formula, case, functional, remark, reaction energy for separately adsorbed reactants and products [eV]
AlBr* + H* → Al* + HBr* on the Mo(321) surface, -, rev-vdW-DF2, this method puts whole depositions too far uphill, 2.30
the reaction AlH(acac)* → AlH* + acac* on Ru(0001), acac: acetylacetonate, rev-vdW-DF2, this method puts whole depositions too far uphill, 0.92